First-principles data

Calculations on NiCu3 in R-3m with r2SCAN meta-GGA yield a volume of 11.1 A^3/atom.

With r2SCAN meta-GGA, we obtain for Ca4Mg3Cu in P4/mmm an electric field gradient Vzz at Cu of -0.24 ×10²¹ V/m², an asymmetry parameter of the electric field gradient at Cu of 0.00, a Cu quadrupolar coupling constant CQ (absolute value) of 1.26 MHz and a highest-frequency Cu NQR line of 0.632 MHz.

With r2SCAN meta-GGA, we obtain for monoclinic LiBaGaN₂ in C2/m a NN Ga–N separation of 1.95 Å, a NN Li–N separation of 2.01 Å and a NN Ba–N separation of 2.74 Å.

Calculations on LaGdCl3 in C2/m with r²SCAN+rVV10 yield a formation energy of -2.22 eV/atom.